Computed values

| formula | symmetry | theory | calculated band gap [eV] |
|---|---|---|---|
| FePt12In3 | P4/mmm | HSE | 0.00 |